We ran DFT (PBEsol) on diffusion of the Al vacancy along the coincidence interface of IrAl(110) with Ta-terminated WC-type TaN(0001) (9:16 surface unit cells, twist angle 5.9°, in-plane strain in TaN of -0.4% and -4.2%) (remark: the same calculation in r2SCAN missed its lab check; an idealized interface; the vacancy's energy stays off the bulk's even in the second layer) and found that its segregation energy from the same defect in bulk IrAl (negative if bound) is 0.87 eV.

When a Cl atom (bonded to Cl, and to Zn of the surface) of intact adsorbed Cl2 on bare a-InGaZnO4 (surface concentration Γ = 0.86 nm⁻²) is calculated with HSE06 ΔSCF on r²SCAN+rVV10 geometries (remark: not checked against measurements; one small patch, and a learned potential made the glass; partly dissociated, with a bond stretched by over 18%; at best metastable, as a reacted form is lower), the core-level Cl 2p3/2 binding-energy shift (relative to Cl bonded to Cl in gaseous Cl2) is -3.32 eV.

When the gas-phase reaction Co(acac)3 + H2O → Co(OH)(acac)2 + Hacac (acac: acetylacetonato) is calculated with r²SCAN-D4//PBE0-D3(BJ) (remark: not checked against measurements; a ground state's spin is unsure), the reaction enthalpy at 298 K is 130.4 kJ/mol.

When the reaction RuO4 → RuO3* + O* at a full inhibitor layer of aniline (bound by aniline → C6H6N* + ½ H2; 5.4 per nm²), less one molecule per cell, on clean copper (111) surface (surface cell area 1.48 nm², p = 10 Pa) is calculated with transition-state theory on r²SCAN+rVV10 (remark: not checked against measurements; from a constrained structure, not a true saddle; the adsorbed precursor is ionized, so this holds only at about one per cell; the rate leaves out the wait in a deeper state, so may be far too fast; the top may be a constrained point on the way into the layer; with estimated vibrations), the log10 of the net rate per site in s⁻¹, ignoring competing reactions (150 °C) is -3.0, the log10 of the net rate per site in s⁻¹, ignoring competing reactions (250 °C) is -2.3 and the log10 of the net rate per site in s⁻¹, ignoring competing reactions (350 °C) is -1.8.

We ran scalar-relativistic Hartree-Fock on an isolated pair of neutral Mg and Te atoms (lowest electronic state found, relative to the separate atoms) (remark: not checked against measurements) and found that its interaction energy (1.2 Å apart) is 48.79 eV, its interaction energy (1.3 Å apart) is 33.99 eV, its interaction energy (1.4 Å apart) is 24.00 eV, its interaction energy (1.5 Å apart) is 16.94 eV, its interaction energy (1.6 Å apart) is 11.81 eV and its interaction energy (1.8 Å apart) is 5.263 eV.

When O/RuAl(110), CsCl-type substrate, one adsorbed O atom per cell (surface cell area 101 Å²) is calculated with PBEsol + Boltzmann transport (remark: the same calculation in r2SCAN missed its lab check on pure metals), the diffuseness 1 - p of electron scattering (share of drift momentum lost, 0 if specular) is 0.602, the added resistivity times thickness per surface of a thick film (averaged over current directions) is 6.54 μΩ cm nm, the added resistivity times thickness per surface of a thick film (current along [001]) is 2.43 μΩ cm nm, the added resistivity times thickness per surface of a thick film (current along [1-10]) is 10.67 μΩ cm nm, the diffuse-scattering cross-section per defect is 18.4 Å² and the rise in resistivity times thickness over the clean surface's, scaled to one defect per nm² is 2.00 μΩ cm nm.

When the gas-phase ion-pair formation e⁻ + RuMeF2 → RuF2⁻ + CH3⁺ + e⁻ is calculated with CCSD(T)//ωB97X-D3(BJ) (remark: not checked against measurements), the thermochemical threshold energy at 0 K is 9.79 eV.

We ran PBEsol ΔSCF on r²SCAN+rVV10 geometries on a C atom (in C2H6Ga; bonded to 3 H and Ga; one of 2 alike) of the adsorbed product of the step GaMe3 → GaMe2* + Me* on bare Ru(0001) (coverage 0.99 per nm²) (remark: not checked against measurements; the product may have lower forms) and found that its core-level C 1s binding-energy shift (relative to C bonded to 3 H and Ga in gaseous GaMe3, after adding the adsorbate-free surface's work function) is -1.39 eV.

We ran RPBE on rescaled r²SCAN geometries on a free-standing 1.29 nm diameter [100] nanowire of cubic NiAl (space group Pm-3m) (32 atoms/cell, cell formula Al16Ni16, 300 K, I ∥ wire axis) (remark: not checked against measurements) and found that its ballistic conductance is 15.1 G₀, its ballistic conductance per cross-sectional area is 0.861 ×10¹⁵ S/m², its ratio to the bulk's ballistic conductance per area is 0.891 and its ratio to the bulk's conductivity (at the same constant relaxation time) is 0.575.

When an ordered monolayer of the sulfonic acid C12H26O3S (R-SO3H → RSO3* + ½ H2, R = dodecyl) on bare W(110) substrate (4.04 × 10¹⁴ molecules/cm², 2 per cell) is calculated with optB88-vdW on rev-vdW-DF2 geometries (remark: not checked against measurements; noisy by about 0.05 eV), the work function of the uncoated surface is 5.07 eV.

We ran RPBE-D3//r²SCAN+rVV10 on Ga(NMe2)3 adsorbed on bare β-Ga2O3(010) (coverage 0.73 per nm², intact) (remark: not checked against measurements; counts from the monomer, though the vapour can be largely dimers; the surface is metastable, as it has a lower form; at best metastable, as a reacted form is lower in r2SCAN+rVV10) and found that its adsorption energy (negative if bound) is -4.07 eV.

When an Al atom (bonded to 3 Cl, and to N of the surface) of intact adsorbed AlCl3 on NH2/H-terminated Si(100)-(2×1) (one of each per dimer, all NH2 on the same side of the dimer row) (surface concentration Γ = 0.85 nm⁻²) is calculated with PBEsol ΔSCF on r²SCAN+rVV10 geometries (remark: its lab check passed, but had no case like this; its calibration, in a metal, may not carry over), the core-level Al 2p3/2 binding energy (from the vacuum level of the adsorbate-free surface, calibrated to one measured line) is 78.90 eV.

When oxygen-vacancy–hydrogen complex near the interface of an amorphous HfO2 film on amorphous In2O3 (5.4 Å from interface 1 on the amorphous HfO2 side) is calculated with HSE06 hybrid DFT (remark: one site in one model; a nearby site is lower; a lower state of another sort isn't counted; a lower structure may be missing; the passivant doesn't stay bonded at the defect; includes a wider rearrangement of the stack; not checked against measurements), the binding energy (positive if bound) relative to a free H atom (Fermi level at the VBM of amorphous In2O3) is 6.85 eV, the binding energy (positive if bound) relative to a free H atom (Fermi level at mid-gap of amorphous In2O3) is 5.83 eV and the binding energy (positive if bound) relative to a free H atom (Fermi level at the CBM of amorphous In2O3) is 4.82 eV.

When the reaction [C4H7O2]* + Mo(CO)6 → [C4H7O2]Mo(CO)5* + CO at a full inhibitor layer of butanoic acid (bound by nPrCOOH + NH2* → C4H7O2* + NH3; 4.3 per nm²) on amorphous Si3N4 with surface densities of 4.3 NH2 and 4.3 NH per nm² (surface cell area 1.16 nm², p = 10 Pa) is calculated with transition-state theory on r²SCAN+rVV10 (remark: not checked against measurements; its edge-sharing tetrahedra may be unusually reactive; one patch of a glass that a learned potential made; the slab has a lower form; with estimated vibrations), the log10 of the net rate per site in s⁻¹, ignoring competing reactions (150 °C) is -11.6, the log10 of the net rate per site in s⁻¹, ignoring competing reactions (250 °C) is -9.4 and the log10 of the net rate per site in s⁻¹, ignoring competing reactions (350 °C) is -7.9.

When TiCl4 adsorbed on the clean AlN(10-10) surface (coverage 1.08 × 10¹⁴ cm⁻², molecular state) is calculated with r²SCAN+rVV10 (remark: partly dissociated, with a bond stretched by over 18%), the net Bader charge on the adsorbate is -1.04 e and the vacuum level shift on adsorption is 0.62 eV.

When an O atom (bonded to 3 In and 1 Zn; to 2 In and 1 Zn without the defect; 3.75 Å from the defect) at an O vacancy holding one H (charge -1; as H on metal; the missing O was bonded to 1 Ga and 2 Zn; nearest metals Zn at 1.6 Å, Ga at 1.6 Å, Zn at 2.2 Å, Zn at 2.6 Å and In at 3.3 Å) in non-crystalline In–Ga–Zn oxide with [In]:[Ga]:[Zn] = 2:1:1 is calculated with HSE06 on r²SCAN geometries (remark: such values missed their lab check; a learned potential made the glass; the structure isn't a minimum in HSE06; it may ionize in a larger cell; metals trap two of the electrons, and in HSE06 such forms are almost never as stable as charge +1), the quadrupole coupling C_Q of ¹⁷O is -0.90 MHz.

We ran HSE06 on r²SCAN geometries on a Zn atom (bonded to 4 O; to 3 O without the defect; 2.63 Å from the defect) at interstitial H (charge -1; as a hydroxyl; nearest metals Zn at 2.5 Å, Zn at 2.6 Å, Zn at 2.7 Å, Ga at 2.8 Å and Ga at 2.8 Å) in non-crystalline In–Ga–Zn oxide with [In]:[Ga]:[Zn] = 1:3:6 (remark: such values missed their lab check; a learned potential made the glass; metals trap two of the electrons, and in HSE06 such forms are almost never as stable as charge +1) and found that its quadrupole coupling C_Q of ⁶⁷Zn is 28.5 MHz.

We ran ωB97M-V/SMD//B3LYP-D4 on the wet-etch step in which HF in water breaks the Sc-N bond of the ScN cluster model Sc(OH)2(H2O)-NHSc(OH)2(H2O) (3 additional explicit H₂O, etchant at 1 mol L⁻¹, path starting with binding of the new group at the metal center) (remark: this method missed its lab check; the metal has fewer neighbors than in many solids, so may react far more easily than its film; the metal may hold too few waters; ωB97M-V's barriers on metals are below measured ones; forms with a further bridge, which can be much lower, were left out) and found that its Gibbs energy barrier at 25 °C (largest rise from the reactants or any minimum reached first) is 67.9 kJ/mol and its log10 of the Eyring rate per bond in s⁻¹ (25 °C, 1 mol/L of etchant) is 0.9.

We ran r²SCAN-D4//ωB97X-D3(BJ) on the gas-phase dissociative ionization e⁻ + ZrF4(py) → ZrF4 + pyridine⁺ + 2 e⁻ (py: pyridine) (remark: not checked against measurements) and found that its thermochemical threshold energy at 0 K is 9.86 eV.

When the reaction [C6H4N3]* + RuO4 → [C6H4N3]O2RuO2* at a full inhibitor layer of benzotriazole (bound by benzotriazole + OH* → C6H4N3* + H2O; 2.1 per nm²), less one molecule per cell, on amorphous SiO2 surface bearing 4.1 OH groups per nm² (surface cell area 1.45 nm²) is calculated with HSE06-D3(BJ)//r²SCAN+rVV10 (remark: not checked against measurements; one patch of a glass that a learned potential made; the reference layer relaxed to a lower form; the slab has a lower form), the reaction energy (from the separated reactants to the adsorbed products) is -1.68 eV.

When Au at a substitutional site in diamond (C) (defect conc. 1E20/cm3, q = -1, 2 unpaired e⁻, excl. free-carrier scattering) is calculated with r²SCAN + T-matrix and Boltzmann transport (remark: this method missed its lab check on dopants that give free carriers; leaves out scattering by the defect's spin or reorientation; rough, as its spin state depends on the k-points), the lattice thermal conductivity at 300 K (free paths limited by boundaries to 20 nm) is 58.2 W/(m K), the lattice thermal conductivity at 300 K (free paths limited by boundaries to 100 nm) is 140 W/(m K) and the lattice thermal conductivity at 300 K (free paths limited by boundaries to 1000 nm) is 221 W/(m K).

When Rh2Si (space group Pnma) is calculated with RPBE + Boltzmann transport (remark: the same calculation in r2SCAN missed its lab check; the mean free path is too short for Boltzmann transport to be reliable), the phonon-limited resistivity at 673 K (along a) is 133 μΩ cm, the phonon-limited resistivity at 673 K (along b) is 150 μΩ cm, the phonon-limited resistivity at 673 K (along c) is 92.1 μΩ cm and the phonon-limited resistivity at 673 K (averaged over directions) is 120 μΩ cm.

When Cu on Ti's site in rutile TiO2 (space group P42/mnm) (charge -1, spin 1, about D2h symmetry, nucleus: Ti with 6 O at 1.90 to 1.99 Å, 2.92 Å from the atom with the most spin, mean of 2 alike) is calculated with r²SCAN on HSE06 geometries, the net spin on the atom (in its Voronoi cell) is -0.005 electrons.

When the gas-phase reaction InMe3 + NH3 → InMe2(NH2) + CH4 is calculated with PBE0-D3(BJ) (remark: not checked against measurements), the reaction enthalpy at 298 K is -42.9 kJ/mol and the reaction entropy at 298 K and 1 bar is -5 J/(mol K).

When an H atom (neighbours Ga at 1.64 Å (which has 3 O), Ga at 1.94 Å (4 O); nearest O at 2.60 and 2.78 Å) at an O vacancy holding one H (charge +1; as H on metal; the missing O was bonded to 2 Ga and 1 Zn; nearest metals Ga at 1.9 Å, Ga at 2.0 Å, Ga at 3.2 Å, Ga at 3.3 Å and Zn at 3.5 Å) in amorphous Ga-Zn oxide (Ga:Zn = 5:1) is calculated with HSE06 on r²SCAN geometries (remark: such values missed their lab check, which had only other elements; a learned potential made the glass), the quadrupole coupling C_Q of ²H is 0.073 MHz and the field-gradient asymmetry η is 0.14.

We ran r²SCAN+rVV10//rev-vdW-DF2 on CH3CCH2(ads) → CH2CCH2(ads) + H(ads) on Ni-terminated δ-Ni2Si(100) (axes b < a < c) (remark: the same calculation in rev-vdW-DF2 missed its lab check) and found that its activation barrier from the adsorbed reactant is 0.88 eV.

We ran RPBE on diffusion of the Mo self-interstitial along the (114)[1-10] symmetric tilt grain boundary in C11b MoSi2 (remark: not checked against measurements; a path might leave an antisite behind) and found that its migration barrier (along [1-10]) is 2.23 eV.

When ZrB2 (space group P6/mmm) (AlB2-type structure, in shear on (10-11) along [-12-10], other stresses relaxed) is calculated with RPBE (remark: not checked against measurements), the engineering shear strain at the peak stress is 27.4 %.

We ran PW6B95-D3(BJ)//ωB97X-D3(BJ) on an intermediate in the gas-phase ligand-exchange reaction Ni(CH2CHCH2)2 + SiH2Cl2 → Ni(CH2CHCH2)Cl + SiH2ClCH2CHCH2 (singlet, whose only reacting bonds are the old Ni-C and the new Ni-Cl and the new Si-C, off the path) (remark: not checked against measurements) and found that its enthalpy at 298 K relative to the separated reactants is 47.6 kJ/mol.

When CH3CCHCCH3* → CH3CCHCCH2* + H* on Al-terminated θ-CuAl2(001) with 10.9 O/nm² preadsorbed (supercell area of 1.46 nm²) is calculated with rev-vdW-DF2 (remark: not checked against measurements; the surface itself rearranges; the layer rearranges into a higher form than its reference, and a lower one may exist; the layer has a lower arrangement that the search missed; may include a further rebuilding of the surface), the reaction energy (each species adsorbed separately) is -0.70 eV.

When a Ga atom (bonded to 4 O; 3.95 Å from the defect) at an O vacancy holding two H (charge 0; as two H on metals; the missing O was bonded to 2 In, 1 Ga and 1 Zn; nearest metals Zn at 1.9 Å, Ga at 2.1 Å, In at 2.5 Å, In at 3.1 Å and In at 3.6 Å) in amorphous In-Ga-Zn oxide (In:Ga:Zn = 3:2:1) is calculated with LAK on r²SCAN geometries (remark: such values missed their lab check; a learned potential made the glass; the sign means little, as η is near 1), the quadrupole coupling C_Q of ⁷¹Ga is 8.5 MHz.

When an isolated pair of neutral Mg and Re atoms (lowest electronic state found, relative to the separate atoms) is calculated with scalar-relativistic PBE0 (remark: not checked against measurements; lacks spin-orbit coupling, which matters here), the interaction energy (0.9 Å apart) is 167.4 eV, the interaction energy (1 Å apart) is 109.1 eV, the interaction energy (1.1 Å apart) is 71.44 eV, the interaction energy (1.2 Å apart) is 46.77 eV, the interaction energy (1.3 Å apart) is 31.29 eV and the interaction energy (1.4 Å apart) is 21.46 eV.